First-principles data

With LDA, we obtain for Fe2Co3Au3 (P4mm) a theoretical bandgap energy of 0.00 eV.
Calculations on TaWC2 (C2/m) (+1.5% shear deformation between [001] and [010]) with r2SCAN yield a theoretical bandgap energy of 0.00 eV.
Calculations on CdZrN2 (R-3m) (on the lattice of SrZrN2) with PBE yield a theoretical bandgap energy of 0.51 eV.
With PBEsol, we obtain for Al5GaP6 (P31m) (biaxially strained by -1.6% in the (0001) plane) a theoretical bandgap energy of 1.54 eV.
With HSE06+D3(BJ), we obtain for ordered Mg0.25Zn0.75S0.5Se0.5 (Pm) (+1.2% shear deformation between [001] and [100]) a theoretical bandgap energy of 2.71 eV.
With HSE06, we obtain for marcasite-type iron diselenide (Pnnm) (uniaxial strain ∥ [001]: +1.5%) (remark: doubtful) a theoretical bandgap energy of 1.71 eV. When unstrained FeSe2 (Pnnm) is measured, the band gap is 0.9 eV.
Calculations on ZrMo3N4 (P-3m1) (+2.25% shear deformation between [1-100] and [0001]) with r2SCAN yield a theoretical bandgap energy of 0.00 eV.
Calculations on Sn2SSe (R-3m) (on the lattice of Ge2SSe) with LDA (remark: doubtful: the gap is so narrow that the bands may be crossed or inverted) yield a theoretical bandgap energy of 0.06 eV.
Calculations on Al3B5N8 (Pmm2) (at 0.5 gigapascals) with rev-vdW-DF2 yield a theoretical bandgap energy of 3.50 eV.
Calculations on InAl5N6 (Cm) with PBEsol yield a theoretical bandgap energy of 2.60 eV.
Calculations on ordered In0.25Ga0.5Al0.25Sb (Pmm2) (at 6 gigapascals) with TPSS yield a theoretical bandgap energy of 0.69 eV.
Calculations on half-Heusler titanium cobalt antimonide (biaxially strained by +2.4% in the (111) plane) with GW (G₀W₀@PBE) yield a theoretical bandgap energy of 1.29 eV.
With rSCAN, we obtain for SnSi2CGe2 (Cm) (biaxially strained by +2.4% in the (001) plane) a theoretical bandgap energy of 0.00 eV.
Calculations on ordered AlSe0.25S0.75 (P3m1) (fixed Ga4SeS3 cell) with PBE+D3(BJ) yield a theoretical bandgap energy of 1.10 eV.
With PBEsol, we obtain for HfCrNO (R3m) (fixed HfTiNO cell) a theoretical bandgap energy of 0.00 eV.
Calculations on NbWS4 (Cm) (uniaxial strain ∥ [010]: -3%) with optB88-vdW yield a theoretical bandgap energy of 0.00 eV.